1. NiGe (nickel germanide) (space group P4/nmm, #129), (001) face, 4.8 Å thick layer: HSE (remark: doubtful: it includes the strain energy of another functional's geometry) surface energy 1.15 J/m2
2. (110) Hf2TiNi surface (space group P4/mmm, #123), 11.0 Å thick layer: SG4 (remark: doubtful: it includes the strain energy of another functional's geometry) surface energy 1.91 J/m2
3. Mg4ZnSe5 (space group I-4m2), (100) surface, 4.1 Å film: PET-OMat-S (machine-learned potential) surface energy 0.34 J/m2
4. CrSi (chromium monosilicide) (space group P4/nmm, #129), (001) face, 10.3 Å thick layer: GGA-PBEsol surface energy 3.87 J/m2
5. (10-10) LaRuIn surface (space group P-62m, #189), 6.4 Å thick layer: PET-OMAD-S (machine-learned potential) surface energy 1.08 J/m2
6. NiTeS2 (space group R-3m), (11-20) surface, 5.1 Å film: r2SCAN-L (remark: doubtful: it includes the strain energy of another functional's geometry) surface energy 0.41 J/m2
7. (110) Nb5Pd4As4 surface (space group I4/m, #87), 22.2 Å thick layer: MACE-MPA-0 (machine-learned potential) surface energy 1.31 J/m2
8. (100) Ti3Pt2NiSi3 surface (space group Imm2, #44), 8.1 Å thick layer: SevenNet-l3i5+D3(BJ) (machine-learned potential) surface energy 2.34 J/m2
9. (110) CsZnInP2 surface (space group C2/m, #12), 11.9 Å thick layer: DFT-LDA (remark: doubtful: it includes the strain energy of another functional's geometry) surface energy 0.55 J/m2
10. (10-10) Sc3Rh4Zn surface (space group R-3m, #166), 3.8 Å thick layer: HISS (remark: doubtful: it includes the strain energy of another functional's geometry) surface energy 2.06 J/m2
11. (100) SrIrCoSi2 surface (space group I-4m2, #119), 6.0 Å thick layer: optB88-vdW (remark: doubtful: it includes the strain energy of another functional's geometry) surface energy 1.76 J/m2
12. Ag2CdGeSeTe3 (space group Cm), (010) surface, 13.3 Å film: GGA-PBEsol surface energy 0.40 J/m2
13. (110) CdSn4Te5 surface (space group I4, #79), 13.9 Å thick layer: MACE-MPA-0 (machine-learned potential) surface energy 0.18 J/m2
14. (110) AuPb3 surface (space group I-42m, #121), 8.5 Å thick layer: HSE12s (remark: doubtful: it includes the strain energy of another functional's geometry) surface energy 0.44 J/m2
15. (110) β-nickel(II) pyrophosphate surface, 9.9 Å thick layer: r²SCAN (remark: not the ground state) surface energy 0.58 J/m2
16. (100) MgAuCu2 surface (space group I4/mmm, #139), 5.8 Å thick layer: HSEsol+SOC (remark: doubtful: it includes the strain energy of another functional's geometry) surface energy 1.35 J/m2